Simulation summary

With r²SCAN, we obtain for AgPd12Hf3 (space group P4/mmm) a mean Bader charge on hafnium atoms of 1.85 e, a mean Bader charge on palladium atoms of -0.47 e and a mean Bader charge on silver atoms of 0.11 e.
With r²SCAN, we obtain for Na2NiS2 (space group Cmc21) a splitting of the top two valence bands of 0.00 eV.
Calculations on TlLuSe2O8 (space group P-3m1) with r²SCAN yield an E_form of -1.47 eV atom⁻¹.
With r²SCAN, we obtain for AlCuLuLi (space group F-43m) a plasma frequency ω_p of 1.31 eV, a Fermi-surface rms average of v_F of 3.05 ×10⁵ m/s and a ρ·λ of 88.7 ×10⁻¹⁶ Ω m².